Simulation summary

Task: estimate the r2SCAN result for a sheet of Ni2SeS3.
Answer: E_vac − E_VBM 5.7 eV

Task: estimate the PBEsol result for the (11-20) surface plane of Cd1 S2 Te1 Zn2 in P3m1 (slab thickness = 4.1 Å).
Answer: E_vac − E_VBM 5.8 eV

Q: What does PBE0@PBE give for the (100) surface plane of Pb2 S1 Se1 in Pmn21 (slab thickness = 8.6 Å)?
A: The E_vac − E_VBM is 5.3 eV.

Task: estimate the HSE06 result for the (010) surface plane of Br1 H1 O1 Sr1 in C2/m (slab thickness = 8.5 Å).
Answer: E_vac − E_VBM 6.9 eV

Task: estimate the PBEsol result for the (100) surface plane of Cu1 Ga1 O4 Sn2 in C2/m (slab thickness = 11.3 Å).
Answer: E_vac − E_VBM 4.6 eV

Task: estimate the HISS result for the (110) surface plane of Ba1 Bi1 Cu1 in I41md (slab thickness = 6.6 Å).
Answer: E_vac − E_VBM 3.8 eV

Q: What does LDA give for the (010) surface of ZnSnO3 in Pnc2 (15.6 Å film)?
A: The E_vac − E_VBM is 6.3 eV.

Task: estimate the LDA result for the (100) surface plane of Cd1 S5 Zn4 in Imm2 (slab thickness = 3.8 Å).
Answer: E_vac − E_VBM 6.4 eV

Q: What does HISS give for the (100) surface plane of Pb5 Se2 Te3 in Immm (slab thickness = 8.9 Å) (remark: doubtful: the cells may differ in a second way, such as a distortion that only some of them made, so their differences needn't come from the stated change)?
A: The E_vac − E_VBM is 5.1 eV.

Q: What does HSE06 give for a sheet of WSTe?
A: The E_vac − E_VBM is 5.3 eV.

Q: What does SCAN+rVV10 give for the (11-20) surface plane of O6 Sn1 Sr1 Te1 in P312 (slab thickness = 10.7 Å)?
A: The E_vac − E_VBM is 7.1 eV.

Task: estimate the PBEsol result for the (101) surface of Y2Ti2O5S2 in I4/mmm (11.1 Å film).
Answer: E_vac − E_VBM 4.9 eV

Task: estimate the HSE06 result for the (010) surface plane of Ge1 Mg2 O4 in Pbam (slab thickness = 4.5 Å).
Answer: E_vac − E_VBM 6.8 eV

Task: estimate the LDA result for the (010) surface of BiAs3Se6 in P21/m (3.8 Å film).
Answer: E_vac − E_VBM 5.5 eV

Task: estimate the rSCAN result for a sheet of YHBrI in R3m (3 layers) (remark: doubtful).
Answer: E_vac − E_VBM 6.6 eV

Q: What does r2SCAN+D3(BJ) give for a sheet of ZnB2C8N8 in P-3m1 (1 layer)?
A: The E_vac − E_VBM is 10.1 eV.

Q: What does TM give for the (110) surface plane of thortveitite-type Sc2Ge2O7 in C2/m (slab thickness = 15.4 Å)?
A: The E_vac − E_VBM is 7.3 eV.

Task: estimate the HISS result for the (11-20) surface plane of N2 Se1 Th2 in P-3m1 (slab thickness = 8.0 Å).
Answer: E_vac − E_VBM 4.7 eV

Q: What does HSE12s give for the (001) surface plane of Au1 Bi1 Te1 in P213 (slab thickness = 10.3 Å)?
A: The E_vac − E_VBM is 4.6 eV.

Q: What does LDA give for the (11-20) surface of In4P3Sb in R3m (4.3 Å film)?
A: The E_vac − E_VBM is 5.4 eV.

Q: What does AM05 give for the (001) surface of BaScCuTe3 in P21/m (9.2 Å film)?
A: The E_vac − E_VBM is 4.6 eV.

Q: What does PBEsol give for the (101) surface plane of Ba3 In2 O4 S2 in I4/mmm (slab thickness = 4.2 Å)?
A: The E_vac − E_VBM is 4.9 eV.

Q: What does HSE06 give for the (10-10) surface plane of Br3 Cs1 Mg1 in P63/mmc (slab thickness = 19.6 Å)?
A: The E_vac − E_VBM is 6.6 eV.

Task: estimate the r2SCAN result for a neutral Mg vacancy in a sheet of MgSn3O4 (32-atom cell) (remark: doubtful).
Answer: E_vac − E_VBM 5.4 eV